- RuNi3Si2 in P-6m2: DFT (r2SCAN) formation energy from the elements -0.38 eV atom⁻¹
- tetragonal InNb2Hf in P4/mmm: DFT (LDA) formation energy from the elements -0.08 eV atom⁻¹
- tetragonal GeNi6Ga in P4/mmm: DFT (LDA) (remark: doubtful: it includes the strain energy of another functional's geometry) formation energy from the elements -0.33 eV atom⁻¹
- Co3AgCu4 in P2/m: mBEEF (remark: doubtful: it includes the strain energy of another functional's geometry) formation energy from the elements 0.16 eV atom⁻¹